MeCpH adsorbed on Si-terminated ZrSi2(021) (axes c < a < b) (MeCpH: 1-methylcyclopentadiene) was studied in r²SCAN+rVV10//rev-vdW-DF2 (remark: the same calculation in rev-vdW-DF2 missed its lab check), where its adsorption energy (negative if bound) equals -1.71 eV and its formation energy (against CH4(g) and H2(g)) equals 5.60 eV.